Computed values

Compound; Symmetry; Method; Calculated band gap including spin-orbit coupling [eV]
monoclinic HfTi2Ni4As4; Pm, #6; hybrid DFT (HSE06); 0.00
orthorhombic Ba2InGeSe5; Cmc21, #36; hybrid DFT (HSE06); 0.00
WFe5; F-43m; DFT (r2SCAN); 0.00
monoclinic Ra3Mg2Sb4; C2/m, #12; hybrid DFT (HSE06); 0.00